{"compound": "Hf₂Ni₁₂Si₇", "space_group": "P-3, no. 147", "system": "Ge_Si (6-fold site), substitution level 1/14", "method": "DFT (r2SCAN)", "near-Fermi-level density of states (DOS, window half-width ≈ 0.4 eV) [states/eV per atom]": 0.478}
{"compound": "Rh₄NiZnIn₂", "space_group": "P4/mmm, no. 123", "system": "Sn_In (site 2 of 2), dopant: Sn, 25%", "method": "DFT (r2SCAN)", "near-Fermi-level density of states (DOS, window half-width ≈ 0.4 eV) [states/eV per atom]": 0.520, "spin polarization near the Fermi level [%]": -53.31, "total spin magnetic moment of the cell [Bohr magnetons]": 3.997, "highest spin magnetic moment among all atomic sites [Bohr magnetons]": 1.101}
{"compound": "La₂Rh₃CuGa₄", "space_group": "P-4m2, no. 115", "method": "SOGGA", "near-Fermi-level density of states (DOS, window half-width ≈ 0.4 eV) [states/eV per atom]": 0.694}
{"compound": "SrCaZn₂Si₂", "space_group": "P-3m1, no. 164", "system": "V_Ca⁰, 24-atom supercell", "method": "TASK", "near-Fermi-level density of states (DOS, window half-width ≈ 0.4 eV) [states/eV per atom]": 0.339}
{"compound": "cubic perovskite strontium ferrate(IV)", "space_group": "Pm-3m, no. 221", "observed": "ordered moment 2.7 μB (perovskite, for Fe, 77 K, helical spin structure)", "method": "WC", "near-Fermi-level density of states (DOS, window half-width ≈ 0.4 eV) [states/eV per atom]": 0.239, "spin polarization near the Fermi level [%]": -29.39, "highest spin magnetic moment among all atomic sites [Bohr magnetons]": 2.903}
{"compound": "Ca₃ScAu₄", "space_group": "P4/mmm, no. 123", "method": "r²SCAN+SOC", "near-Fermi-level density of states (DOS, window half-width ≈ 0.4 eV) [states/eV per atom]": 0.531}
{"compound": "Zr₃Pd₅", "space_group": "P4/mmm, no. 123", "method": "hybrid DFT (HSE06)", "near-Fermi-level density of states (DOS, window half-width ≈ 0.4 eV) [states/eV per atom]": 0.426}
{"compound": "Ti₂ZnN MAX phase", "system": "B_N, substitution level 1/8", "method": "HISS", "near-Fermi-level density of states (DOS, window half-width ≈ 0.4 eV) [states/eV per atom]": 0.347}
{"compound": "In₅AlAs₂Sb₄", "space_group": "Pmm2, no. 25", "system": "V_In⁰ (site 5 of 5), 24-atom supercell", "method": "DFT (r2SCAN)", "near-Fermi-level density of states (DOS, window half-width ≈ 0.4 eV) [states/eV per atom]": 0.352}
{"compound": "PtAu", "space_group": "P4/nmm", "method": "DFT-LDA", "near-Fermi-level density of states (DOS, window half-width ≈ 0.4 eV) [states/eV per atom]": 0.883}
{"compound": "Ru3Pt5", "space_group": "P4/mmm", "method": "rMS-RPBEl", "near-Fermi-level density of states (DOS, window half-width ≈ 0.4 eV) [states/eV per atom]": 1.247}
{"compound": "HfGe₂ (hafnium digermanide)", "space_group": "C2/c, no. 15", "system": "Al_Ge (6-fold site), substitution level 1/20", "method": "DFT (r2SCAN)", "near-Fermi-level density of states (DOS, window half-width ≈ 0.4 eV) [states/eV per atom]": 0.240}
{"compound": "Lu8C3N", "space_group": "R-3m", "method": "HSE12s", "near-Fermi-level density of states (DOS, window half-width ≈ 0.4 eV) [states/eV per atom]": 0.362}
{"compound": "La₂Ir₃RhGe₄", "space_group": "P-4m2, no. 115", "method": "rev-vdW-DF2", "near-Fermi-level density of states (DOS, window half-width ≈ 0.4 eV) [states/eV per atom]": 0.558}
{"compound": "Ti₅Ta₅Si₆", "space_group": "Amm2, no. 38", "method": "r²SCAN+SOC", "near-Fermi-level density of states (DOS, window half-width ≈ 0.4 eV) [states/eV per atom]": 0.663}
{"compound": "Sr₂Pd₄PSb₃", "space_group": "P-4m2, no. 115", "system": "As_P, substitution level 1/4", "method": "hybrid DFT (HSE06)", "near-Fermi-level density of states (DOS, window half-width ≈ 0.4 eV) [states/eV per atom]": 0.393}
{"compound": "WIr₂Al", "space_group": "P4/mmm, no. 123", "method": "DFT (PBEsol)", "near-Fermi-level density of states (DOS, window half-width ≈ 0.4 eV) [states/eV per atom]": 0.299, "VRH shear modulus G [GPa]": 180.0, "Young's modulus (Voigt–Reuss–Hill average) [GPa]": 449.8, "elastic stiffness constant C11 [GPa]": 602.3, "elastic stiffness constant C12 [GPa]": 128.9, "elastic stiffness constant C13 [GPa]": 199.6}
{"compound": "Mo3Ir", "space_group": "Pm-3n", "system": "Ga substituting for Ir, 1 in 8", "method": "HISS", "near-Fermi-level density of states (DOS, window half-width ≈ 0.4 eV) [states/eV per atom]": 0.759}
{"compound": "LaZr₁₅Si₈", "space_group": "Imm2, no. 44", "method": "mBEEF", "near-Fermi-level density of states (DOS, window half-width ≈ 0.4 eV) [states/eV per atom]": 0.636}
{"compound": "monoclinic tungsten diphosphide", "system": "Sc_W, dopant: Sc, 8.33%", "method": "DFT (r2SCAN)", "remark": "doubtful: the average over energy may be far from the value at the Fermi level itself, and can even change the other way", "near-Fermi-level density of states (DOS, window half-width ≈ 0.4 eV) [states/eV per atom]": 0.300}
{"compound": "PtCoO₂", "space_group": "R-3m, no. 166", "system": "Mn_Pt, substitution level 1/7", "method": "DFT (PBEsol)", "near-Fermi-level density of states (DOS, window half-width ≈ 0.4 eV) [states/eV per atom]": 0.311, "spin polarization near the Fermi level [%]": -0.20, "total spin magnetic moment of the cell [Bohr magnetons]": 4.013, "highest spin magnetic moment among all atomic sites [Bohr magnetons]": 3.553}
{"compound": "HfZr₆N₇", "space_group": "I4/mmm, no. 139", "system": "O_N (site 2 of 4), dopant: O, 14.3%", "method": "HLE17", "near-Fermi-level density of states (DOS, window half-width ≈ 0.4 eV) [states/eV per atom]": 0.380}
{"compound": "1T-titanium diselenide", "system": "Hf_Ti, dopant: Hf, 25%", "method": "DFT-LDA", "near-Fermi-level density of states (DOS, window half-width ≈ 0.4 eV) [states/eV per atom]": 0.344}
{"compound": "Zr₂TaSe₅Te", "space_group": "P1, no. 1", "method": "r²SCAN+D3(BJ)", "near-Fermi-level density of states (DOS, window half-width ≈ 0.4 eV) [states/eV per atom]": 0.340}
{"compound": "Ca₂ScPd₄Ge₃", "space_group": "P-4m2, no. 115", "system": "Nᵢ⁰, 30-atom supercell", "method": "TM", "near-Fermi-level density of states (DOS, window half-width ≈ 0.4 eV) [states/eV per atom]": 0.537}
{"compound": "HfZr₄Zn₃", "space_group": "P4/mmm, no. 123", "system": "Ta_Zr (next to 4 Hf, 4 Zn and 4 Zr), substitution level 1/16", "method": "HSE03", "remark": "doubtful: the cell may not be fully relaxed", "near-Fermi-level density of states (DOS, window half-width ≈ 0.4 eV) [states/eV per atom]": 0.677}
{"compound": "orthorhombic MnAl₆", "system": "Sb_Al (site 1 of 3), substitution level 1/24", "method": "WC", "near-Fermi-level density of states (DOS, window half-width ≈ 0.4 eV) [states/eV per atom]": 0.308}
{"compound": "Sc₅Si₂Sb", "space_group": "Fmmm, no. 69", "system": "Zr_Sc (4-fold site), substitution level 1/20", "method": "r²SCAN+SOC", "near-Fermi-level density of states (DOS, window half-width ≈ 0.4 eV) [states/eV per atom]": 1.099}
{"compound": "PdCu₄In", "space_group": "F-43m, no. 216", "system": "Pd_In⁰, 24-atom supercell", "method": "DFT (PBEsol)", "near-Fermi-level density of states (DOS, window half-width ≈ 0.4 eV) [states/eV per atom]": 0.395}
{"compound": "B1 hafnium carbide", "method": "optB88-vdW", "near-Fermi-level density of states (DOS, window half-width ≈ 0.4 eV) [states/eV per atom]": 0.140}
{"compound": "LaRhAl4Si2", "space_group": "P4/mmm", "system": "neutral C interstitial, 32-atom cell", "method": "r²SCAN+SOC", "near-Fermi-level density of states (DOS, window half-width ≈ 0.4 eV) [states/eV per atom]": 0.257}
{"compound": "TiAl₄", "space_group": "I4/m, no. 87", "method": "DFT (PBEsol)", "near-Fermi-level density of states (DOS, window half-width ≈ 0.4 eV) [states/eV per atom]": 0.633}